DFT results

According to r²SCAN, VO(AsO4) (vanadyl arsenate) (P21/c, No. 14) has an avg. Bader vol. (V) of 6.7 Å³, an avg. Bader vol. (As) of 7.6 Å³ and an avg. Bader vol. (O) of 14.2 Å³. According to r²SCAN, B3BaCsO6 (P321, No. 150) has a B–O nearest-neighbor distance of 1.32 angstrom, a Ba–O nearest-neighbor distance of 2.71 angstrom and a Cs–O nearest-neighbor distance of 3.09 angstrom.